Relaxed structures from a DFT study of SiH3Cl adsorbed on Ru/Si-terminated CsCl-type RuSi(110) precovered with 7.2 Cl per nm²

They can include metastable forms and reference structures, such as a clean host or a free molecule. Learned potentials proposed many of the starting structures, and made any amorphous part.

A slab (Cl8H3Ru32Si33), relaxed in rev-vdW-DF2 with the first 32 atoms held:
76
Lattice="10.1525 0 0 -3.3842 9.5719 0 0 0 25" pbc="T T F"
Ru 0.846 1.196 6
Si 3.384 1.196 6
Ru 5.922 1.196 6
Si 8.46 1.196 6
Si 0 3.59 6
Ru 2.538 3.59 6
Si 5.076 3.59 6
Ru 7.614 3.59 6
Ru -0.846 5.982 6
Si 1.692 5.982 6
Ru 4.23 5.982 6
Si 6.768 5.982 6
Si -1.692 8.375 6
Ru 0.846 8.375 6
Si 3.384 8.375 6
Ru 5.922 8.375 6
Si 0 0 8.072
Ru 2.538 0 8.072
Si 5.076 0 8.072
Ru 7.614 0 8.072
Ru -0.846 2.393 8.072
Si 1.692 2.393 8.072
Ru 4.23 2.393 8.072
Si 6.768 2.393 8.072
Si -1.692 4.786 8.072
Ru 0.846 4.786 8.072
Si 3.384 4.786 8.072
Ru 5.922 4.786 8.072
Ru -2.538 7.179 8.072
Si 0 7.179 8.072
Ru 2.538 7.179 8.072
Si 5.076 7.179 8.072
Ru 4.243 5.982 10.037
Ru 0.84 8.322 10.044
Ru 5.872 8.38 10.05
Ru 0.869 1.195 10.056
Ru 5.922 1.231 10.056
Ru 2.48 3.588 10.081
Ru -0.841 5.946 10.116
Si 8.472 1.145 10.248
Si 3.436 1.162 10.228
Si -0.009 3.55 10.191
Ru 7.685 3.525 10.194
Si 5.014 3.603 10.225
Si 1.753 5.958 10.192
Si 6.747 5.997 10.161
Si -1.714 8.421 10.196
Si 3.346 8.401 10.222
Si 1.741 2.325 12.117
Ru 5.887 4.803 12.115
Si 0.058 7.177 12.118
Si 5.071 7.17 12.123
Ru 7.512 7.306 12.097
Ru 7.427 0.051 12.213
Ru 4.139 2.471 12.188
Si -1.742 4.977 12.209
Ru 2.615 7.069 12.166
Ru -0.683 9.468 12.167
Ru -0.666 2.187 12.322
Si 6.79 2.392 12.303
Ru 0.767 4.784 12.309
Si 3.385 4.788 12.921
Si 1.663 9.546 12.986
Si 6.741 9.486 13.021
H 0.744 5.168 13.934
H 9.149 2.149 13.968
Cl 6.669 3.646 14.225
Si -0.038 3.575 14.299
Cl -2.005 6.449 14.315
Cl 1.67 0.031 14.462
Cl 4.555 1.493 14.541
Cl 1.961 7.89 14.504
Cl 5.093 9.121 14.533
Cl 3.663 5.012 14.996
H -1.064 4.185 15.161
Cl 1.28 2.877 15.726

A slab (Cl8H3Ru32Si33), relaxed in rev-vdW-DF2 with the first 32 atoms held:
76
Lattice="10.1525 0 0 -3.3842 9.5719 0 0 0 25" pbc="T T F"
Ru 0.846 1.196 6
Si 3.384 1.196 6
Ru 5.922 1.196 6
Si 8.46 1.196 6
Si 0 3.59 6
Ru 2.538 3.59 6
Si 5.076 3.59 6
Ru 7.614 3.59 6
Ru -0.846 5.982 6
Si 1.692 5.982 6
Ru 4.23 5.982 6
Si 6.768 5.982 6
Si -1.692 8.375 6
Ru 0.846 8.375 6
Si 3.384 8.375 6
Ru 5.922 8.375 6
Si 0 0 8.072
Ru 2.538 0 8.072
Si 5.076 0 8.072
Ru 7.614 0 8.072
Ru -0.846 2.393 8.072
Si 1.692 2.393 8.072
Ru 4.23 2.393 8.072
Si 6.768 2.393 8.072
Si -1.692 4.786 8.072
Ru 0.846 4.786 8.072
Si 3.384 4.786 8.072
Ru 5.922 4.786 8.072
Ru -2.538 7.179 8.072
Si 0 7.179 8.072
Ru 2.538 7.179 8.072
Si 5.076 7.179 8.072
Ru -0.844 5.951 10.037
Ru 0.872 8.387 10.039
Ru 0.837 1.23 10.103
Ru 5.969 1.183 10.114
Ru 2.545 3.619 10.074
Ru 7.621 3.571 10.104
Ru 4.235 6.017 10.084
Si 3.374 8.358 10.126
Ru 5.916 8.421 10.12
Si 3.366 1.224 10.159
Si 8.466 1.208 10.183
Si -0.017 3.588 10.243
Si 5.083 3.63 10.2
Si 1.62 5.933 10.194
Si 6.805 5.963 10.188
Si -1.641 8.351 10.184
Ru 2.611 0 12.109
Ru 4.208 2.471 12.081
Si 5.069 7.124 12.108
Ru -2.422 7.181 12.088
Si 1.625 9.542 12.068
Ru 9.247 2.316 12.247
Ru 0.803 4.767 12.218
Ru 5.913 4.868 12.172
Ru 2.429 7.136 12.187
Ru 4.163 9.461 12.246
Si 1.663 2.317 12.346
Si 6.688 9.508 12.344
Si 6.714 2.301 12.374
Si -1.681 4.821 12.486
Si 3.341 4.765 12.53
Si -0.041 7.128 12.904
H 2.378 6.945 13.845
H 7.723 0.086 13.937
Si 3.221 8.382 14.247
Cl 7.004 8.374 14.247
Cl 2.237 1.244 14.284
Cl 5.499 2.236 14.314
Cl 7.228 4.933 14.372
Cl 2.141 4.524 14.464
Cl 9.241 2.28 14.614
Cl -0.102 7.168 15.016
H 2.176 9.09 15.018
Cl 4.29 7.326 15.675

A slab (Cl8H3Ru32Si33), relaxed in rev-vdW-DF2 with the first 32 atoms held:
76
Lattice="10.1525 0 0 -3.3842 9.5719 0 0 0 25" pbc="T T F"
Ru 0.846 1.196 6
Si 3.384 1.196 6
Ru 5.922 1.196 6
Si 8.46 1.196 6
Si 0 3.59 6
Ru 2.538 3.59 6
Si 5.076 3.59 6
Ru 7.614 3.59 6
Ru -0.846 5.982 6
Si 1.692 5.982 6
Ru 4.23 5.982 6
Si 6.768 5.982 6
Si -1.692 8.375 6
Ru 0.846 8.375 6
Si 3.384 8.375 6
Ru 5.922 8.375 6
Si 0 0 8.072
Ru 2.538 0 8.072
Si 5.076 0 8.072
Ru 7.614 0 8.072
Ru -0.846 2.393 8.072
Si 1.692 2.393 8.072
Ru 4.23 2.393 8.072
Si 6.768 2.393 8.072
Si -1.692 4.786 8.072
Ru 0.846 4.786 8.072
Si 3.384 4.786 8.072
Ru 5.922 4.786 8.072
Ru -2.538 7.179 8.072
Si 0 7.179 8.072
Ru 2.538 7.179 8.072
Si 5.076 7.179 8.072
Ru -0.844 5.952 10.037
Ru 0.872 8.387 10.04
Ru 0.836 1.23 10.103
Ru 5.968 1.183 10.114
Ru 2.545 3.619 10.074
Ru 7.62 3.571 10.104
Ru 4.235 6.017 10.084
Si 3.374 8.359 10.126
Ru 5.916 8.421 10.12
Si 3.366 1.224 10.16
Si 8.465 1.208 10.184
Si -0.018 3.587 10.242
Si 5.082 3.629 10.2
Si 1.619 5.932 10.193
Si 6.805 5.962 10.188
Si -1.642 8.351 10.184
Ru 4.207 2.471 12.082
Si 5.069 7.125 12.107
Ru -2.423 7.18 12.088
Si 1.624 9.541 12.069
Ru -0.774 9.571 12.108
Ru 9.247 2.316 12.247
Ru 0.802 4.769 12.216
Ru 5.912 4.867 12.172
Ru 2.433 7.133 12.188
Ru 4.162 9.461 12.245
Si 1.661 2.317 12.345
Si 6.688 9.507 12.343
Si 6.713 2.3 12.375
Si -1.682 4.82 12.486
Si 3.339 4.763 12.532
Si -0.04 7.13 12.9
H 2.362 6.947 13.847
H 7.723 0.076 13.939
Si 3.227 8.372 14.249
Cl 7.004 8.372 14.247
Cl 2.235 1.244 14.283
Cl 5.496 2.232 14.313
Cl 7.224 4.932 14.372
Cl 2.135 4.523 14.463
Cl 9.241 2.279 14.614
Cl -0.103 7.168 15.013
H 2.191 9.082 15.027
Cl 4.298 7.309 15.67

A slab (Cl8H3Ru32Si33), relaxed in rev-vdW-DF2 with the first 32 atoms held:
76
Lattice="10.1525 0 0 -3.3842 9.5719 0 0 0 25" pbc="T T F"
Ru 0.846 1.196 6
Si 3.384 1.196 6
Ru 5.922 1.196 6
Si 8.46 1.196 6
Si 0 3.59 6
Ru 2.538 3.59 6
Si 5.076 3.59 6
Ru 7.614 3.59 6
Ru -0.846 5.982 6
Si 1.692 5.982 6
Ru 4.23 5.982 6
Si 6.768 5.982 6
Si -1.692 8.375 6
Ru 0.846 8.375 6
Si 3.384 8.375 6
Ru 5.922 8.375 6
Si 0 0 8.072
Ru 2.538 0 8.072
Si 5.076 0 8.072
Ru 7.614 0 8.072
Ru -0.846 2.393 8.072
Si 1.692 2.393 8.072
Ru 4.23 2.393 8.072
Si 6.768 2.393 8.072
Si -1.692 4.786 8.072
Ru 0.846 4.786 8.072
Si 3.384 4.786 8.072
Ru 5.922 4.786 8.072
Ru -2.538 7.179 8.072
Si 0 7.179 8.072
Ru 2.538 7.179 8.072
Si 5.076 7.179 8.072
Ru 2.506 3.582 10.042
Ru 4.241 6.007 10.036
Ru 0.824 1.198 10.108
Ru 5.965 1.204 10.112
Ru 7.646 3.592 10.099
Ru -0.823 6 10.07
Si 3.371 8.347 10.128
Ru 0.877 8.384 10.088
Ru 5.886 8.419 10.117
Si 3.349 1.228 10.184
Si 8.465 1.209 10.181
Si -0.001 3.576 10.243
Si 5.038 3.631 10.187
Si 1.67 5.901 10.202
Si 6.795 5.974 10.161
Si -1.662 8.395 10.195
Si 5.021 0.005 12.073
Ru 4.198 2.496 12.089
Ru 5.901 4.852 12.114
Si 5.071 7.11 12.094
Ru -2.46 7.186 12.074
Ru 2.618 0.013 12.165
Ru 9.246 2.313 12.246
Ru 0.826 4.746 12.218
Ru 2.571 7.034 12.188
Ru 4.135 9.475 12.248
Si 6.725 2.297 12.365
Si 8.389 4.733 12.353
Si 6.693 9.494 12.36
Si 1.715 2.416 12.477
Si 0.005 7.144 12.512
Si 3.325 4.704 12.905
H 7.65 0.169 13.918
H 2.443 6.97 13.873
Si 3.109 8.482 14.238
Cl 5.554 2.225 14.286
Cl 7.193 4.926 14.293
Cl 7.034 8.322 14.284
Cl 2.231 1.273 14.363
Cl 0.161 5.982 14.471
Cl 9.223 2.294 14.613
H 1.911 9.123 14.832
Cl 3.336 4.612 15.005
Cl 4.165 7.796 15.872

A slab (Cl8H3Ru32Si33), relaxed in rev-vdW-DF2 with the first 32 atoms held:
76
Lattice="10.1525 0 0 -3.3842 9.5719 0 0 0 25" pbc="T T F"
Ru 0.846 1.196 6
Si 3.384 1.196 6
Ru 5.922 1.196 6
Si 8.46 1.196 6
Si 0 3.59 6
Ru 2.538 3.59 6
Si 5.076 3.59 6
Ru 7.614 3.59 6
Ru -0.846 5.982 6
Si 1.692 5.982 6
Ru 4.23 5.982 6
Si 6.768 5.982 6
Si -1.692 8.375 6
Ru 0.846 8.375 6
Si 3.384 8.375 6
Ru 5.922 8.375 6
Si 0 0 8.072
Ru 2.538 0 8.072
Si 5.076 0 8.072
Ru 7.614 0 8.072
Ru -0.846 2.393 8.072
Si 1.692 2.393 8.072
Ru 4.23 2.393 8.072
Si 6.768 2.393 8.072
Si -1.692 4.786 8.072
Ru 0.846 4.786 8.072
Si 3.384 4.786 8.072
Ru 5.922 4.786 8.072
Ru -2.538 7.179 8.072
Si 0 7.179 8.072
Ru 2.538 7.179 8.072
Si 5.076 7.179 8.072
Ru 2.538 3.565 10.032
Ru 4.252 5.99 10.03
Ru 0.831 1.19 10.09
Ru 5.918 1.172 10.06
Ru 7.635 3.603 10.06
Ru -0.842 5.992 10.101
Ru 0.839 8.367 10.101
Ru 5.923 8.393 10.09
Si 3.384 1.22 10.158
Si 8.421 1.223 10.237
Si 0.02 3.577 10.182
Si 1.736 5.952 10.164
Si 6.745 5.976 10.159
Si -1.708 8.387 10.191
Si 3.404 8.36 10.184
Si 5.073 3.593 10.262
Ru 2.541 0.095 12.127
Ru 0.929 4.797 12.096
Ru 2.556 7.097 12.098
Ru 7.526 7.145 12.127
Si -3.352 9.55 12.145
Si 5.148 0.009 12.2
Ru 7.561 0.01 12.173
Ru 4.184 2.376 12.158
Ru 9.279 2.441 12.171
Si 8.475 4.715 12.198
Ru 5.92 4.839 12.159
Si -0.122 7.266 12.172
Si 1.649 2.462 12.382
Si 4.997 7.2 12.403
Si 6.78 2.385 12.841
Si 3.455 4.735 12.812
Cl 0.804 6.614 14.141
Cl 3.957 0.525 14.197
Cl 7.6 5.66 14.196
Cl 0.407 2.362 14.386
Cl 4.698 8.396 14.391
Cl 3.478 4.709 14.931
Cl 6.708 2.437 14.952
Cl -2.063 8.576 16.133
H 9.181 0.654 16.832
Si 0.378 0.367 17.383
H 1.21 1.597 17.438
H -3.106 9.315 18.728

A slab (Cl8H3Ru32Si33), relaxed in rev-vdW-DF2 with the first 32 atoms held:
76
Lattice="10.1525 0 0 -3.3842 9.5719 0 0 0 25" pbc="T T F"
Ru 0.846 1.196 6
Si 3.384 1.196 6
Ru 5.922 1.196 6
Si 8.46 1.196 6
Si 0 3.59 6
Ru 2.538 3.59 6
Si 5.076 3.59 6
Ru 7.614 3.59 6
Ru -0.846 5.982 6
Si 1.692 5.982 6
Ru 4.23 5.982 6
Si 6.768 5.982 6
Si -1.692 8.375 6
Ru 0.846 8.375 6
Si 3.384 8.375 6
Ru 5.922 8.375 6
Si 0 0 8.072
Ru 2.538 0 8.072
Si 5.076 0 8.072
Ru 7.614 0 8.072
Ru -0.846 2.393 8.072
Si 1.692 2.393 8.072
Ru 4.23 2.393 8.072
Si 6.768 2.393 8.072
Si -1.692 4.786 8.072
Ru 0.846 4.786 8.072
Si 3.384 4.786 8.072
Ru 5.922 4.786 8.072
Ru -2.538 7.179 8.072
Si 0 7.179 8.072
Ru 2.538 7.179 8.072
Si 5.076 7.179 8.072
Ru 2.516 3.563 10.039
Ru 0.836 1.168 10.11
Ru 5.911 1.159 10.057
Ru 7.595 3.57 10.061
Ru -0.869 5.974 10.108
Ru 4.21 5.964 10.069
Ru 0.81 8.347 10.067
Ru 5.914 8.352 10.083
Si 3.408 1.198 10.155
Si 8.448 1.19 10.184
Si -0.024 3.598 10.171
Si 5.089 3.609 10.172
Si 1.709 5.97 10.174
Si 6.774 5.999 10.188
Si -1.688 8.388 10.222
Si 3.375 8.369 10.187
Ru 4.279 2.392 12.087
Ru 9.237 2.413 12.115
Ru 0.916 4.73 12.107
Ru 5.88 4.852 12.12
Ru 2.478 7.189 12.125
Ru 4.263 9.521 12.122
Ru 2.643 0.092 12.17
Si 1.735 2.48 12.157
Ru -2.493 7.165 12.182
Si 0.014 7.259 12.178
Si 0.054 0.073 12.365
Si 5.174 0.062 12.399
Si 6.812 2.551 12.4
Si -1.571 4.859 12.417
Si 5.158 7.258 12.353
Si 3.436 4.874 12.47
Cl 2.838 1.675 14.219
Cl -0.398 1.206 14.341
Cl 6.248 0.06 14.396
Cl 6.392 3.602 14.405
Cl -0.349 4.939 14.376
Cl 6.42 7.254 14.406
Cl 3.101 5.867 14.452
H -0.833 8.196 14.895
Si -0.899 8.057 16.376
H -1.629 6.825 16.767
H -1.522 9.266 16.978
Cl 1.048 7.903 17.067

A slab (Cl8H3Ru32Si33), relaxed in rev-vdW-DF2 with the first 32 atoms held:
76
Lattice="10.1525 0 0 -3.3842 9.5719 0 0 0 25" pbc="T T F"
Ru 0.846 1.196 6
Si 3.384 1.196 6
Ru 5.922 1.196 6
Si 8.46 1.196 6
Si 0 3.59 6
Ru 2.538 3.59 6
Si 5.076 3.59 6
Ru 7.614 3.59 6
Ru -0.846 5.982 6
Si 1.692 5.982 6
Ru 4.23 5.982 6
Si 6.768 5.982 6
Si -1.692 8.375 6
Ru 0.846 8.375 6
Si 3.384 8.375 6
Ru 5.922 8.375 6
Si 0 0 8.072
Ru 2.538 0 8.072
Si 5.076 0 8.072
Ru 7.614 0 8.072
Ru -0.846 2.393 8.072
Si 1.692 2.393 8.072
Ru 4.23 2.393 8.072
Si 6.768 2.393 8.072
Si -1.692 4.786 8.072
Ru 0.846 4.786 8.072
Si 3.384 4.786 8.072
Ru 5.922 4.786 8.072
Ru -2.538 7.179 8.072
Si 0 7.179 8.072
Ru 2.538 7.179 8.072
Si 5.076 7.179 8.072
Ru 0.831 1.179 10.03
Ru 2.57 3.601 10.017
Ru 5.969 1.197 10.074
Si 5.076 3.606 10.149
Ru 7.647 3.599 10.127
Ru -0.866 6.008 10.085
Ru 4.241 6.004 10.071
Ru 0.857 8.387 10.095
Ru 5.895 8.39 10.121
Si 3.366 1.229 10.197
Si 8.494 1.185 10.238
Si 0.032 3.529 10.173
Si 1.694 5.957 10.159
Si 6.773 6.01 10.213
Si -1.699 8.413 10.19
Si 3.364 8.38 10.222
Ru 2.506 0.102 12.118
Ru 4.259 2.459 12.098
Ru 0.861 4.694 12.062
Ru 5.85 4.795 12.123
Ru 2.46 7.138 12.131
Si 5.072 7.151 12.136
Si 6.815 2.339 12.192
Ru -0.763 2.38 12.181
Si 0 7.14 12.15
Ru -2.449 7.232 12.18
Ru 4.181 9.555 12.245
Si 8.399 4.876 12.286
Si 3.322 4.777 12.384
Si 1.634 9.518 12.435
Si 0.013 0.055 12.511
Si 1.762 2.383 12.817
Cl 5.817 3.133 14.16
Cl -1.085 3.962 14.238
Cl 2.981 5.924 14.357
Cl 7.205 8.322 14.392
Cl 0.549 9.395 14.375
Cl 4.088 9.56 14.603
Cl 1.856 2.515 14.922
H 6.238 6.303 16.805
H 4.334 4.85 17.283
Cl 6.934 3.598 17.589
Si 5.698 5.257 17.715
H 5.689 5.73 19.122

A slab (Cl7Ru32Si32), relaxed in rev-vdW-DF2 with the first 32 atoms held:
71
Lattice="10.1525 0 0 -3.3842 9.5719 0 0 0 25" pbc="T T F"
Ru 0.846 1.196 6
Si 3.384 1.196 6
Ru 5.922 1.196 6
Si 8.46 1.196 6
Si 0 3.59 6
Ru 2.538 3.59 6
Si 5.076 3.59 6
Ru 7.614 3.59 6
Ru -0.846 5.982 6
Si 1.692 5.982 6
Ru 4.23 5.982 6
Si 6.768 5.982 6
Si -1.692 8.375 6
Ru 0.846 8.375 6
Si 3.384 8.375 6
Ru 5.922 8.375 6
Si 0 0 8.072
Ru 2.538 0 8.072
Si 5.076 0 8.072
Ru 7.614 0 8.072
Ru -0.846 2.393 8.072
Si 1.692 2.393 8.072
Ru 4.23 2.393 8.072
Si 6.768 2.393 8.072
Si -1.692 4.786 8.072
Ru 0.846 4.786 8.072
Si 3.384 4.786 8.072
Ru 5.922 4.786 8.072
Ru -2.538 7.179 8.072
Si 0 7.179 8.072
Ru 2.538 7.179 8.072
Si 5.076 7.179 8.072
Ru -0.848 5.968 10.029
Ru 0.86 8.414 10.042
Ru 0.84 1.247 10.088
Ru 5.928 1.214 10.095
Ru 2.553 3.631 10.084
Ru 7.639 3.574 10.088
Ru 4.255 5.994 10.089
Ru 5.954 8.39 10.097
Si 3.368 1.223 10.164
Si 8.447 1.177 10.179
Si -0.009 3.601 10.24
Si 5.11 3.6 10.18
Si 1.626 5.981 10.178
Si 6.816 5.978 10.177
Si -1.644 8.368 10.197
Si 3.367 8.354 10.168
Ru 2.59 0.051 12.124
Ru 4.214 2.445 12.09
Ru 5.952 4.872 12.138
Ru 2.397 7.108 12.141
Ru -2.432 7.181 12.097
Ru 4.188 9.499 12.104
Ru 9.247 2.311 12.211
Si 3.479 4.728 12.238
Ru 0.807 4.816 12.183
Si 5.008 7.152 12.155
Si 1.656 9.442 12.169
Si 6.728 2.346 12.289
Si 6.729 9.508 12.309
Si 1.647 2.393 12.37
Si -1.645 4.816 12.47
Si -0.06 7.257 12.866
Cl 2.533 5.475 14.185
Cl 2.188 1.311 14.317
Cl 5.603 1.961 14.266
Cl 6.723 8.366 14.272
Cl 7.195 4.886 14.353
Cl 9.107 2.129 14.558
Cl -0.075 7.318 14.975
